Simulation summary

Compound; Functional; Remark; Result
substitutional sulfur impurity at the amorphous-Ti₀.₅₀Si₀.₅₀-on-Si contact (sample 11, atomic plane 1, Si site 3, first shell of 6 Ti and 2 Si); r2SCAN; -; "V_doped − V_undoped 4.49 Å³; residual energy (dopant removed) 1.20 eV; size of the volume change retained after the dopant is taken out 0.14 Å³"
a Σ7 twist (0001) grain boundary in Ru with S for its roomy atom; PET-MAD (a learned potential); -; "segregation energy normalised per defect -1.21 eV; grain boundary energy per unit area 0.657 J m-2; excess volume 0.389 Å"
O hop in model B, entry 33 (Si(001)/SiO₂ interface, path Si(0)-Si(+2)-NH with NH replacing O, r(Si-Si) = 2.37 Å, θ(Si-O-Si) = 143°) at ε = +1.0%; r2SCAN (CP2K, on a learned potential's structure, mesh: 2); -; "formation energy referenced to the atom in crystalline Si -1.26 eV; reaction energy of the hop 4.10 eV"
a Σ27(552) grain boundary in Mo with S in hole 1 and S for its tight atom; PET-MAD (a learned potential); -; "segregation energy normalised per defect -2.31 eV; grain boundary energy per unit area -0.0473 J m-2; excess volume 0.904 Å"
O adlayer formed by exposing a monolayer of Pt on Ru(0001) to 1 langmuir of O₂ at 350 K; the mean of r2SCAN and BEEF-vdW; -; "adsorption energy of the last-adsorbed oxygen atoms -0.368 eV; average O adsorption energy -0.309 eV"
Tl hopping along Si³⁺-Si³⁺-O in amorphous SiO2 with an oxygen vacancy (entry 2: Si-Si 2.32 Å, Si-O-Si 117°) at +0.2% strain; HSE06; -; "formation energy referenced to the atom in crystalline Si 1.93 eV; reaction energy of the hop -2.52 eV; migration energy barrier 0.26 eV"
antimony dopant replacing silicon at site 1 of atomic plane 1 (coordinated by 4 Si) at the interface between silicon and amorphous Ni₀.₅₀Si₀.₅₀, sample 3; r2SCAN; -; "V_doped − V_undoped 7.60 Å³; residual energy (dopant removed) 0.00085 eV; size of the volume change retained after the dopant is taken out 0.24 Å³"
B_Si at the a-Ti₀.₅₀(Si,Ge)0.50/Si₀.₅Ge₀.₅ contact (sample 13, plane 4, site 2, neighbours: 2 Ge, 2 Si); r2SCAN (VASP, relaxed); -; "impurity segregation energy from the bulk -0.015 eV; electron SBH shift 0.471 eV; V_doped − V_undoped -12.9 Å³"
atomic oxygen on the Cu monolayer supported on Os(0001); PET-MAD (a learned potential); -; "adsorption energy of atomic oxygen at 1/4 monolayer coverage -3.00 eV; differential O adsorption energy from 1/4 to 1/2 ML -2.08 eV; energy of adsorption of additional oxygen from 1/2 up to 1 monolayer coverage -0.721 eV; frequency of the oxygen vibration normal to the surface at 1/4 ML coverage 404 cm-1"
Σ = 7 (123) CSL boundary in molybdenum with S inserted at interstitial position 1 and Cl in place of Mo at the roomy position; PET-MAD (a learned potential); -; "segregation energy normalised per defect -2.27 eV; grain boundary energy per unit area -2.16 J m-2; excess volume 1.76 Å"
(101̄5) grain boundary in Ru with interstitial C at site 1, substitutional C at the loose site and substitutional S at the tight site; PET-MAD (a learned potential); -; "segregation energy normalised per defect -0.603 eV; grain boundary energy per unit area 0.796 J m-2; excess volume 0.943 Å"
oxygen on Ru(0001), after 3 L of O2 at 400 K; kinetic Monte Carlo on PET-MAD (a learned potential); -; O_ads coverage 0.51 ML
Mo Σ3(112) with substitutional O at both the expanded and compressed GB sites; r2SCAN (our DFT code, on a learned potential's structure); -; grain boundary specific resistivity 1.390 fΩ m²
In_Si at the a-Ti₀.₃₃(Si,Ge)0.67/Si₀.₅Ge₀.₅ contact (sample 4, plane 3, site 2, neighbours: 1 Ge, 3 Si); r2SCAN (VASP, relaxed); -; "impurity segregation energy from the bulk -0.53 eV; electron SBH shift 0.484 eV; V_doped − V_undoped 7.58 Å³"
model B (001) Si/SiO₂ interface with B migrating across site 1 on the Si³⁺–O–Si⁴⁺ path (θ(Si–O–Si) = 123°, total charge +1); r2SCAN (VASP, relaxed, arrangements: 3); -; "energy of formation relative to the atom in the silicon crystal and an identically charged host 2.07 eV; reaction energy of the hop -0.862 eV"
O/Hf(0001) system at an applied strain of -2.5%; the mean of r2SCAN and BEEF-vdW; may be unconverged; ΔΦ at 1/4 ML -0.26 eV